Computed values

Formula; Space group; experiment; Method; Result
Zr₃Ti₃Te₄; Amm2, No. 38; -; r2SCAN+D3(BJ); "mass density 6.521 g/cm³; average nearest-neighbour interatomic distance 2.863 Å; lattice parameter a 5.106 Å; b 5.106 Å; unit-cell edge length c 18.12 Å; average bond length from Zr to its 10 closest atoms 3.069 Å"
Cs₂Sn₂Br₅Cl; Pmc2₁, No. 26; -; rev-vdW-DF2; volume 36.6 A^3/atom
Ge₅Sn₃; P4̄m2, No. 115; -; PET-OMat-S (machine-learned potential); "mean κ_lat (T = 300 K) 9.849 W/m-K; κph(300 K) perpendicular to the c axis 11.46 W/m-K; lattice thermal conductivity κL along c at 300 K 6.636 W/m-K; Tr(κL)/3 at 300 K with zero isotopic mass variance 10.43 W/m-K"
bromellite (BeO); -; electronic permittivity = 2.95 (wurtzite), refractive index = 1.718 (powder, fired at 1700 C), size of the birefringence = 0.015 (bromellite, at 589 nm); DFT (PBEsol); "lowest q = 0 optical phonon frequency ν_opt (minus sign if imaginary) 324.0 cm⁻¹; average high-frequency dielectric constant 3.129; direction-averaged n(0) 1.769; refractive index difference ne − no 0.019"